Simulation summary

the gas-phase ion-pair formation e⁻ + RhHCl → RhH⁺ + Cl⁻ + e⁻; CCSD(T)//ωB97X-D3(BJ) (remark: not checked against measurements); thermodynamic energy threshold E_thr at 0 K: 8.05 eV
pristine (111) facet of Cu, ordered monolayer of the phosphonic acid C18H39O3P (R-PO(OH)2 → RPO3* + H2, R = octadecyl); optB88-vdW on rev-vdW-DF2 geometries (remark: not checked against measurements; a small difference, which magnifies errors); ΔE_rxn per additional molecule for a coverage change from 3.64 to 4.55 nm⁻² (exothermic if negative): -4.8 eV
amorphous ZrSiO4, reaction Si-O + H2O → Si-OH + H-O of one molecule with one Si-O bond, at one 1.67 Å bond picked as typical, with the attacked Si bonded to 4 O, and the leaving O to 1 Si and 2 Zr at angles of 126° and 129° to the bond; rev-vdW-DF2 on r2SCAN+rVV10 geometries (remark: the same calculation in r2SCAN+rVV10 missed its lab check on reaction energies; a learned potential made the glass; other bonds change too; the search is unsure in glasses with a metal; the attacked bond doesn't fully break); energy of reaction from the separated gas molecule and glass, negative when energetically favored: 0.16 eV
an isolated pair of neutral B and Tc atoms, lowest electronic state found, positive if the Tc end is positive; scalar-relativistic r2SCAN; electric dipole moment at an internuclear distance of 0.4 Å: 1.77 D; electric dipole moment at an internuclear distance of 0.45 Å: 2.07 D; electric dipole moment at an internuclear distance of 0.5 Å: 2.37 D; electric dipole moment at an internuclear distance of 0.6 Å: 2.85 D; electric dipole moment at an internuclear distance of 0.7 Å: 3.08 D; electric dipole moment at an internuclear distance of 0.8 Å: 3.13 D
gaseous SnCl3(OMe), name: trichloro(methoxo)tin; PBE0-D3(BJ)//ωB97X-D3(BJ) (remark: not checked against measurements); IE_v: 10.69 eV; adiabatic ionization energy (AIE): 9.79 eV; vertical EA: 1.00 eV; adiabatic electron affinity (AEA): 2.29 eV; vertical photodetachment energy of the anion: 3.43 eV
amorphous oxide of In and Ga in the atomic ratio 2:1, O atom (bonded to 2 In and 2 Ga; 3.62 Å from the defect) at interstitial H (charge -1; as a hydroxyl; nearest metals In at 2.4 Å, In at 2.6 Å, In at 2.7 Å, In at 2.8 Å and Ga at 3.1 Å); DFT (r2SCAN) (remark: such values missed their lab check; a learned potential made the glass; metals trap two of the electrons, and in HSE06 such forms are almost never as stable as charge +1); C_Q (e²qQ/h) of ¹⁷O: -2.22 MHz; quadrupole asymmetry parameter η: 0.83
isolated neutral S–Se diatomic system, lowest state found, E_int/Vnn, with Vnn the nuclear repulsion energy; scalar-relativistic r2SCAN (remark: not checked against measurements); screening function at an interatomic distance of 0.2 Å: 0.260; screening function at an interatomic distance of 0.25 Å: 0.201; screening function at an interatomic distance of 0.3 Å: 0.156; screening function at an interatomic distance of 0.35 Å: 0.124; screening function at an interatomic distance of 0.4 Å: 0.101; screening function at an interatomic distance of 0.45 Å: 0.0838
gas-phase dissociative electron attachment e⁻ + iPrOH → (CH3)2COH + H⁻, parent molecule: isopropanol; r2SCAN-D4//ωB97X-D3(BJ) (remark: not checked against measurements); thermodynamic energy threshold E_thr at 0 K: 3.01 eV
gas-phase reaction CH3CH(OH)CH2NCH2 → CH3CHCHNCH2 + H2O; ωB97M-V//PBE0-D3(BJ) (remark: this method missed its lab check on main-group barriers); single-step activation enthalpy at 298 K: 258.1 kJ/mol
dissociative electron capture by gaseous IrO2(OH) to form the IrO2⁻ anion and neutral OH; B2GP-PLYP-D3(BJ)//ωB97X-D3(BJ) (remark: not checked against measurements); thermodynamic energy threshold E_thr at 0 K: 0.20 eV
beryllium selenide (BeSe) (F-43m, No. 216), γ-line for a rigid shift of 1/6[11-2] on the (111) plane, glide set; LDA on r2SCAN geometries (remark: not checked against measurements); unstable stacking fault energy γ_usf with relaxation only normal to the slip plane: 1115 mJ/m²; generalized stacking fault energy (GSFE) at the end of the slip path, relaxed only normal to the fault plane: 28.3 mJ/m²
amorphous oxide of In and Ga in the atomic ratio 3:1, O atom (bonded to 2 In and 1 Ga; 3.51 Å from the defect) at an O vacancy (charge +2; the missing O was bonded to 1 In and 2 Ga; nearest metals Ga at 2.0 Å, Ga at 2.1 Å, In at 2.2 Å, Ga at 3.2 Å and In at 3.2 Å); LAK on r2SCAN geometries (remark: such values missed their lab check; a learned potential made the glass); C_Q (e²qQ/h) of ¹⁷O: 3.89 MHz
rutile cell of 8 TiO2 formula units with substitution of 1 Al for Ti and 1 F for O, most stable candidate in the search, (101) layer of P1 symmetry locked in plane to the SnO2 lattice, rutile prototype axes; DFT-PBEsol (remark: not checked against measurements; for one orientation of the dopants); a-axis length: 4.768 angstrom; length of lattice vector b: 4.769 angstrom; lattice constant c: 2.907 angstrom; volume per f.u.: 32.97 Å³; max(abs(α − 90°), abs(β − 90°), abs(γ − 90°)): 3.8 deg
amorphous In-Ga-Zn oxide (In:Ga:Zn = 4:1:1), In atom (bonded to 5 O at 2.07 to 2.33 Å), defect-free, quenched sample 2; r2SCAN with semicore states (remark: such values missed their lab check, which had only other elements; a learned potential made the glass); nuclear quadrupole interaction constant C_Q(¹¹⁵In): -299 MHz
CHNH* → CNH* + H* on the Si-terminated NiSi2(111) surface; r2SCAN+rVV10//rev-vdW-DF2 (remark: the same calculation in rev-vdW-DF2 missed its lab check); activation energy from the adsorbed reactant: 1.13 eV
a-InGaZnO4 (6.9 OH/nm²), Ti atom (in C6H18N3Ti; bonded to 3 N, and to 2 O of the surface) of the adsorbed product of the step O-H* + Ti(NMe2)4 → O-Ti(NMe2)3* + HNMe2, adsorption density 0.86 nm⁻²; HSE06 ΔSCF on r2SCAN+rVV10 geometries (remark: its lab check passed, but had no case like this; one small patch, and a learned potential made the glass; the surface is metastable, as it has a lower form; its calibration, in a metal, may not carry over; the product may have lower forms; less sure for a transition metal in a compound); Ti 2p3/2 core ionization energy (relative to the vacuum level of the surface with no adsorbate, calibrated using one experimental peak): 461.13 eV